Simulation summary

Ca2O7Ta2 [Fd-3m, cubic] (5 GPa) was studied in GAM (remark: without LO-TO splitting), where its ω_max(Γ) equals 883 cm^-1.
Within HSE06, CaPdSi [P4/nmm, tetragonal] (remark: without LO-TO splitting) is found to have an ω_max(Γ) of 282 cm^-1.
Al2Li2S3Se [C2, monoclinic] was studied in r2SCAN (remark: without LO-TO splitting), where its ω_max(Γ) equals 435 cm^-1.
Within MACE-MPA-0 (machine-learned potential), Y2RhSi [Amm2] (remark: without LO-TO splitting) is found to have an ω_max(Γ) of 265 cm^-1.
Within r2SCAN, AlGaNP [P3m1, trigonal] (-2.25% axial strain along [11-20] at fixed cross-section) (remark: without LO-TO splitting) is found to have an ω_max(Γ) of 743 cm^-1.
Within MACE-MPA-0 (machine-learned potential), CaO3Sn [R-3, rhombohedral] (uniaxially strained by -1% along [11-20]) (remark: without LO-TO splitting) is found to have an ω_max(Γ) of 585 cm^-1.
Within Stillinger-Weber (force field), Cd5HgS4Se2 [P3m1] (remark: without LO-TO splitting) is found to have an ω_max(Γ) of 372 cm^-1.
Within PBEsol, AuMg4Sn [I422, tetragonal] (remark: without LO-TO splitting) is found to have an ω_max(Γ) of 257 cm^-1.
Within PET-MAD-S 1.6 (machine-learned potential), Ag2GeMgO4 [I-4, tetragonal] (remark: without LO-TO splitting) is found to have an ω_max(Γ) of 756 cm^-1.
Within r2SCAN, InGa4BSb6 [P3m1] (remark: without LO-TO splitting) is found to have an ω_max(Γ) of 548 cm^-1.
Within EAM (force field), Ag3Pt4 [I4/mmm, tetragonal] (remark: without LO-TO splitting) is found to have an ω_max(Γ) of 172 cm^-1.
Within HSE06, GaNbO4 [C2/m, monoclinic] (+4.5% biaxial (010) strain at constant perpendicular cell length) (remark: without LO-TO splitting) is found to have an ω_max(Γ) of 863 cm^-1.